Calculated properties

1. AlF3 in P4/nmm, interstitial Li, in the growth that favours it most: r2SCAN with HSE06 band edges (remark: further charges may be stable) formation energy with Fermi level at valence band top (charge +1) -6.17 eV
2. Ca3Al2O6 in I4/mmm, Al vacancy, in the growth that favours it most: r2SCAN with HSE06 band edges formation energy with Fermi level at valence band top (charge 0) 4.76 eV, formation energy with Fermi level at valence band top (charge -2) 5.42 eV, formation energy with Fermi level at valence band top (charge -3) 6.80 eV
3. monoclinic lithium orthoantimonate in P2/c, No. 13, Tb atom occupying a Li lattice site, lattice site 2e (0, 0.07, 0.25), growth environment where the defect forms most readily: r2SCAN with HSE06 band edges formation energy with Fermi level at valence band top (charge +2) -4.98 eV, formation energy with Fermi level at valence band top (charge 0) 3.68 eV
4. sanmartinite (zinc tungstate), C atom occupying an O lattice site, at (0.28, 0.39, 0.06), Wyckoff 4g, synthesis conditions most conducive to this defect: r2SCAN with HSE06 band edges (remark: further charges may be stable) formation energy with Fermi level at valence band top (charge -2) 10.49 eV
5. BaGeOF4 in Pbcm, O vacancy, in the growth that favours it most: r2SCAN with HSE06 band edges (remark: further charges may be stable) formation energy with Fermi level at valence band top (charge +2) -3.80 eV, formation energy with Fermi level at valence band top (charge +1) -0.63 eV, formation energy with Fermi level at valence band top (charge 0) 1.69 eV, formation energy with Fermi level at valence band top (charge -1) 6.50 eV, formation energy with Fermi level at valence band top (charge -2) 10.98 eV
6. orthorhombic CsNaTiO<sub>3</sub> in Cmcm, No. 63, missing Cs atom, at the chemical potential limit most favorable to the defect: r2SCAN with HSE06 band edges (remark: further charges may be stable) formation energy with Fermi level at valence band top (charge 0) 2.08 eV, formation energy with Fermi level at valence band top (charge -1) 2.94 eV
7. 2H-tungsten diselenide in P6<sub>3</sub>/mmc, No. 194, Rh atom occupying a W lattice site, at the chemical potential limit most favorable to the defect: r2SCAN+rVV10 with HSE06 band edges formation energy with Fermi level at valence band top (charge -3) 6.58 eV
8. tetragonal CuMg<sub>2</sub>InS<sub>4</sub> in I-42m, No. 121, missing Mg atom, at the chemical potential limit most favorable to the defect: r2SCAN with HSE06 band edges (remark: further charges may be stable) formation energy with Fermi level at valence band top (charge +2) 2.44 eV, formation energy with Fermi level at valence band top (charge 0) 2.32 eV, formation energy with Fermi level at valence band top (charge -1) 2.52 eV, formation energy with Fermi level at valence band top (charge -2) 4.04 eV
9. wurtzite-stannite Cu<sub>2</sub>HgSiS<sub>4</sub>, missing Cu atom, at the chemical potential limit most favorable to the defect: r2SCAN with HSE06 band edges formation energy with Fermi level at valence band top (charge 0) 0.84 eV, formation energy with Fermi level at valence band top (charge -1) 0.91 eV
10. high-temperature clinoenstatite (MgSiO3) in C2/c, F on O's site, site 8f at 0.12 0.25 0.16, in the growth that favours it most: r2SCAN with HSE06 band edges formation energy with Fermi level at valence band top (charge +1) -2.80 eV, formation energy with Fermi level at valence band top (charge 0) 2.94 eV, formation energy with Fermi level at valence band top (charge -1) 8.30 eV
11. wurtzite magnesium telluride, interstitial Te, at the chemical potential limit most favorable to the defect: r2SCAN+rVV10 with HSE06 band edges formation energy with Fermi level at valence band top (charge +4) 1.47 eV, formation energy with Fermi level at valence band top (charge +3) 1.02 eV, formation energy with Fermi level at valence band top (charge +2) 0.57 eV, formation energy with Fermi level at valence band top (charge +1) 0.98 eV, formation energy with Fermi level at valence band top (charge 0) 1.58 eV, formation energy with Fermi level at valence band top (charge -2) 6.32 eV
12. rhombohedral Y<sub>4</sub>Ti<sub>3</sub>GeO<sub>14</sub> in R-3m, No. 166, missing Ti atom, at the chemical potential limit most favorable to the defect: r2SCAN with HSE06 band edges formation energy with Fermi level at valence band top (charge +3) 1.83 eV, formation energy with Fermi level at valence band top (charge +1) 4.44 eV, formation energy with Fermi level at valence band top (charge 0) 6.12 eV, formation energy with Fermi level at valence band top (charge -1) 7.88 eV, formation energy with Fermi level at valence band top (charge -2) 9.97 eV, formation energy with Fermi level at valence band top (charge -4) 13.04 eV